Calculations on Mg substituting for Zr complexed with Ti substituting for Zr in monoclinic O2Zr in P21/c (charge -1, spin 1/2, about C1 symmetry, nucleus: O with 3 Zr at 2.06 to 2.22 Å, 2.62 Å from the atom with the most spin) with DD-PBE0 on HSE06 geometries (remark: this charge is never the stable one) yield an isotropic part of the ¹⁷O hyperfine tensor of -14.7 MHz, an electron–nuclear dipolar coupling constant T for ¹⁷O (A∥ = A_iso + 2T) of -12.4 MHz and a spin-up minus spin-down electron count in the atom's Voronoi cell of 0.072 electrons. Calculations on La substituting for Al complexed with Cu at an interstitial site in α-Al2O3 in R-3c (charge +3, spin 1, about C1 symmetry, nucleus: O with 1 Cu at 1.91 Å and 4 Al at 1.95 to 2.11 Å, 1.91 Å from the atom with the most spin) with PBEsol on HSE06 geometries yield an isotropic part of the ¹⁷O hyperfine tensor of -15.2 MHz, an electron–nuclear dipolar coupling constant T for ¹⁷O (A∥ = A_iso + 2T) of -15.3 MHz, an oxygen-17 quadrupole coupling constant (QCC) of -3.61 MHz and a spin-up minus spin-down electron count in the atom's Voronoi cell of 0.173 electrons. With PBEsol on HSE06 geometries, we obtain for Al substituting for La complexed with an O vacancy in hexagonal La2O3 in P-3m1 (charge -2, spin 1, on the O site with 4 La at a mean 2.39 Å, about C1 symmetry, nucleus: O with 4 La at 2.32 to 2.43 Å, 4.65 Å from the atom with the most spin, mean of 2 alike) (remark: the ground state is unsure; probably depends on the cell's size) an isotropic part of the ¹⁷O hyperfine tensor of -0.17 MHz, an electron–nuclear dipolar coupling constant T for ¹⁷O (A∥ = A_iso + 2T) of -1.55 MHz, an oxygen-17 quadrupole coupling constant (QCC) of 0.93 MHz and a spin-up minus spin-down electron count in the atom's Voronoi cell of 0.071 electrons. With r2SCAN on HSE06 geometries, we obtain for N substituting for O complexed with Nb substituting for Hf in m-HfO2 (charge +1, spin 1/2, on the O site with 3 Hf at a mean 2.08 Å, about C1 symmetry, nucleus: O with 3 Hf at 2.04 to 2.13 Å, 2.79 Å from the atom with the most spin) (remark: this charge is never the stable one; in a test radical the isotropic part was over 25% off the all-electron value) an isotropic part of the ¹⁷O hyperfine tensor of -7.87 MHz and an electron–nuclear dipolar coupling constant T for ¹⁷O (A∥ = A_iso + 2T) of -4.86 MHz. Calculations on a Ge vacancy complexed with an O vacancy in α-quartz GeO2 (charge +1, spin 1/2, about C1 symmetry, nucleus: O with 2 Ge at 1.74 to 1.75 Å, 2.87 Å from the atom with the most spin) with DD-PBE0 on HSE06 geometries yield an isotropic part of the ¹⁷O hyperfine tensor of -10.9 MHz, an electron–nuclear dipolar coupling constant T for ¹⁷O (A∥ = A_iso + 2T) of -2.39 MHz, an oxygen-17 quadrupole coupling constant (QCC) of -7.62 MHz and a spin-up minus spin-down electron count in the atom's Voronoi cell of 0.013 electrons. Calculations on Si substituting for Y in cubic O3Y2 (charge 0, spin 1/2, on the Y site with 6 O at a mean 2.28 Å, about C1 symmetry, nucleus: O with 1 Si at 1.66 Å and 3 Y at 2.52 to 2.75 Å, 2.65 Å from the atom with the most spin) with DD-PBE0 on HSE06 geometries (remark: this charge is never the stable one) yield an isotropic part of the ¹⁷O hyperfine tensor of -36.9 MHz, an electron–nuclear dipolar coupling constant T for ¹⁷O (A∥ = A_iso + 2T) of -1.88 MHz, an oxygen-17 quadrupole coupling constant (QCC) of -4.14 MHz and a spin-up minus spin-down electron count in the atom's Voronoi cell of 0.053 electrons. Calculations on Fe substituting for Ga complexed with H at an interstitial site in β-Ga2O3 (charge 0, spin 2, on the Ga site with 6 O at a mean 2.00 Å, about C1 symmetry, nucleus: O with 2 Ga at 1.81 to 1.82 Å and 1 Fe at 1.99 Å, 1.99 Å from the atom with the most spin) with DD-PBE0 on HSE06 geometries yield an isotropic part of the ¹⁷O hyperfine tensor of -12.3 MHz, an electron–nuclear dipolar coupling constant T for ¹⁷O (A∥ = A_iso + 2T) of -1.06 MHz, an oxygen-17 quadrupole coupling constant (QCC) of 5.95 MHz and a spin-up minus spin-down electron count in the atom's Voronoi cell of 0.060 electrons. With r2SCAN on HSE06 geometries, we obtain for Mo substituting for Zn in wurtzite OZn (charge +3, spin 1/2, about Cs symmetry, nucleus: O with 4 Zn at 1.94 to 1.98 Å, 4.02 Å from the atom with the most spin, mean of 2 alike) (remark: in a test radical the isotropic part was over 25% off the all-electron value) an isotropic part of the ¹⁷O hyperfine tensor of -3.17 MHz and an electron–nuclear dipolar coupling constant T for ¹⁷O (A∥ = A_iso + 2T) of -0.57 MHz.